Ca2ScSbO6 (R3) by r²SCAN -> ΔEf -2.94 eV/atom